{"compound": "Si0.5Ge0.5(100)-(2×1), with one H on each dimer atom", "system": "etch step (*Si)2(*SiH)GeF + HF(g) → (*Si)(*SiH)GeF2 + *SiH (HF breaking the Ge-Si back bond), Ge site with initial d(Ge–F) = 1.76 Å and d(Ge–Si) = 2.40, 2.41, 2.45 Å, 1.22 nm² supercell", "method": "transition-state theory on HSE06-D3(BJ)//r²SCAN+rVV10", "remark": "r2SCAN+rVV10 missed its lab check on barriers; one random arrangement of the alloy", "log10(rate/s⁻¹) per free site, from the gas at 1 Torr and 25 °C": -20.8, "log10(rate/s⁻¹) per free site, from the gas at 1 Torr and 250 °C": -10.6, "log10(rate/s⁻¹) per free site, from the gas at 1 Torr and 600 °C": -5.0, "log10 of the kinetic constant in s⁻¹ for the adsorbed molecule passing over the barrier at 25 °C": -18.6, "log10 of the kinetic constant in s⁻¹ for the adsorbed molecule passing over the barrier at 250 °C": -5.2, "log10 of the kinetic constant in s⁻¹ for the adsorbed molecule passing over the barrier at 600 °C": 2.0}
{"compound": "a-InGaZnO4 (low density, 5.24 g/cc)", "system": "O atom (bonded to 1 In, 1 Ga and 2 Zn; 2.58 Å from the defect) at an O vacancy (charge +2; the missing O was bonded to 2 Ga and 1 Zn; nearest metals Zn at 1.7 Å, Ga at 2.6 Å, Ga at 2.8 Å, Ga at 3.6 Å and Ga at 3.7 Å)", "method": "LAK on r²SCAN geometries", "remark": "such values missed their lab check; a learned potential made the glass; includes a lasting rearrangement of the glass", "¹⁷O quadrupolar coupling constant C_Q [MHz]": 2.57}
{"compound": "the reaction CH3C(CH2)CH2* → tmm* + H* on Ru(10-11)", "system": "tmm: trimethylenemethane", "method": "optB88-vdW//rev-vdW-DF2", "remark": "not checked against measurements", "energy of reaction with all species adsorbed separately [eV]": -0.42}
{"compound": "OsAl", "space_group": "Pm-3m", "system": "N migration by the interstitial mechanism", "method": "r²SCAN+rVV10 + harmonic transition-state theory on rescaled r²SCAN geometries and vibrations", "remark": "not checked against measurements", "log₁₀[D(100 °C)/(m² s⁻¹)]": -32.2, "log₁₀[D(400 °C)/(m² s⁻¹)]": -20.5, "log₁₀[D(800 °C)/(m² s⁻¹)]": -15.1, "diffusion activation energy Q (from the slope of the Arrhenius plot at 400 °C) [eV]": 1.95, "log10 D0 (D0 in m²/s, T = 400 °C)": -5.9}
{"compound": "anti-rutile Ti2N", "system": "r2SCAN-relaxed structure", "method": "PBEsol", "mean Fermi velocity vF [×10⁵ m/s]": 3.86}
{"compound": "(111) face of bare copper", "system": "ordered monolayer of the amine C6H7N (R-NH2 → RNH2*, R = phenyl), grafting density 4.55 molecules/nm², 2 per simulation cell", "method": "rev-vdW-DF2", "remark": "this kind of calculation missed its lab check; such changes were mostly too negative; not every molecule is bonded to the surface", "Φ_coated − Φ_uncoated [eV]": -1.42}
{"compound": "gas-phase ion-pair formation e⁻ + SiMe(OMe)2 → SiMe(OMe)⁺ + OCH3⁻ + e⁻", "method": "B2GP-PLYP-D3(BJ)//ωB97X-D3(BJ)", "remark": "not checked against measurements", "0 K thermochemical threshold energy [eV]": 9.67}
{"compound": "the reaction NH3* + I* → NH2* + HI* on Co/Si-terminated CoSi(100)", "method": "harmonic transition-state theory on r²SCAN+rVV10//rev-vdW-DF2", "remark": "the same calculation in rev-vdW-DF2 missed its lab check on barriers; the energy of spin polarization is rev-vdW-DF2's; the slab's lower magnetic state isn't used", "log10 of the site-normalized backward rate constant in s⁻¹ at unit coverages, 300 °C": 10.6}